Computed values

* defect chalcopyrite HgIn2Te4 in I-4: r2SCAN+rVV10 D_calc 6.35 g cm⁻³, E_compound − E_competing phases -16 meV atom⁻¹, atomisation energy per atom 2.67 eV per atom [measured: density = 6.3 g/cm³ (defect chalcopyrite (uncertain))]
* Cu2AlS3 in Cc: r2SCAN+rVV10 D_calc 3.87 g cm⁻³, E_compound − E_competing phases 4 meV atom⁻¹, atomisation energy per atom 4.28 eV per atom, electronic density of states at the Fermi level N(E_F) 0.55 per eV per atom
* BiScS3 in R3c: r2SCAN+rVV10 D_calc 4.91 g cm⁻³, E_compound − E_competing phases 41 meV atom⁻¹, atomisation energy per atom 4.49 eV per atom
* Zr3Ge2 in P4/mbm: r²SCAN D_calc 7.14 g cm⁻³, E_compound − E_competing phases -4 meV atom⁻¹, atomisation energy per atom 5.85 eV per atom, electronic density of states at the Fermi level N(E_F) 0.76 per eV per atom
* CaO: r²SCAN D_calc 3.38 g cm⁻³, E_compound − E_competing phases -963 meV atom⁻¹ [measured: density = 3.32 g/cm³ (293 K, approximate)]
* KPtSb2 in R3m: r2SCAN+rVV10 D_calc 6.96 g cm⁻³, E_compound − E_competing phases 16 meV atom⁻¹, atomisation energy per atom 3.69 eV per atom, electronic density of states at the Fermi level N(E_F) 0.30 per eV per atom
* AgAsS in Pnma: r2SCAN+rVV10 D_calc 5.18 g cm⁻³, E_compound − E_competing phases 30 meV atom⁻¹, atomisation energy per atom 3.20 eV per atom
* Y2MnOs3 in P63/mmc: r²SCAN D_calc 12.44 g cm⁻³, E_compound − E_competing phases -18 meV atom⁻¹, atomisation energy per atom 6.30 eV per atom, electronic density of states at the Fermi level N(E_F) 0.79 per eV per atom
* NdNiAl in P-62m: r²SCAN D_calc 6.61 g cm⁻³, E_compound − E_competing phases 7 meV atom⁻¹, electronic density of states at the Fermi level N(E_F) 0.71 per eV per atom
* LaSn2 in Cmcm: r2SCAN+rVV10 D_calc 7.02 g cm⁻³, E_compound − E_competing phases 35 meV atom⁻¹, atomisation energy per atom 4.45 eV per atom, electronic density of states at the Fermi level N(E_F) 0.53 per eV per atom
* Y2Sc2Ga2O in I4/mmm: r²SCAN D_calc 4.95 g cm⁻³, E_compound − E_competing phases -61 meV atom⁻¹, atomisation energy per atom 5.01 eV per atom, electronic density of states at the Fermi level N(E_F) 0.21 per eV per atom
* ruarsite (RuAsS) in P21/c: r²SCAN D_calc 7.09 g cm⁻³, E_compound − E_competing phases -22 meV atom⁻¹, atomisation energy per atom 4.63 eV per atom [measured: density = 7.08 g/cm³ (arsenopyrite type, 298 K, X-ray density)]
* Mg16Pt48B8O in Imm2, NSP calculation: r²SCAN D_calc 15.21 g cm⁻³, atomisation energy per atom 5.44 eV per atom, electronic density of states at the Fermi level N(E_F) 0.423 per eV per atom
* GeSiO4 in P3121: r²SCAN D_calc 3.50 g cm⁻³, E_compound − E_competing phases 49 meV atom⁻¹, atomisation energy per atom 5.66 eV per atom
* Ge5Te6 in R-3m: r²SCAN D_calc 6.13 g cm⁻³, E_compound − E_competing phases 43 meV atom⁻¹, atomisation energy per atom 3.02 eV per atom, electronic density of states at the Fermi level N(E_F) 0.53 per eV per atom
* CdGaSnSb3 in Imm2: r2SCAN+rVV10 D_calc 5.68 g cm⁻³, E_compound − E_competing phases 47 meV atom⁻¹, atomisation energy per atom 2.76 eV per atom, electronic density of states at the Fermi level N(E_F) 0.03 per eV per atom
* BaSrNiWO6 in F-43m: r2SCAN+U D_calc 7.32 g cm⁻³, E_compound − E_competing phases 11 meV atom⁻¹
* ScZr2Sn in Cmcm: r²SCAN D_calc 6.03 g cm⁻³, E_compound − E_competing phases 10 meV atom⁻¹, atomisation energy per atom 5.13 eV per atom, electronic density of states at the Fermi level N(E_F) 0.43 per eV per atom
* ZrVO4 in I41/a: r2SCAN+U D_calc 5.35 g cm⁻³, E_compound − E_competing phases 29 meV atom⁻¹
* Pb2GeTe2Se2 in P21/m: r2SCAN+rVV10 D_calc 7.17 g cm⁻³, E_compound − E_competing phases 35 meV atom⁻¹, atomisation energy per atom 3.33 eV per atom
* Hf3O in R-3c: r²SCAN D_calc 13.36 g cm⁻³, E_compound − E_competing phases 6 meV atom⁻¹, atomisation energy per atom 6.94 eV per atom, electronic density of states at the Fermi level N(E_F) 0.25 per eV per atom
* RaAg2S2 in I41/amd: r²SCAN D_calc 5.88 g cm⁻³, E_compound − E_competing phases -12 meV atom⁻¹, atomisation energy per atom 3.64 eV per atom
* Bi3InS6 in P21/m: r2SCAN+rVV10 D_calc 6.12 g cm⁻³, E_compound − E_competing phases 21 meV atom⁻¹, atomisation energy per atom 3.39 eV per atom
* NbS2 in P-6m2: rev-vdW-DF2 D_calc 4.55 g cm⁻³, E_compound − E_competing phases 6 meV atom⁻¹, electronic density of states at the Fermi level N(E_F) 0.94 per eV per atom [measured: NbS2 (R3m): density = 4.54 g/cm³]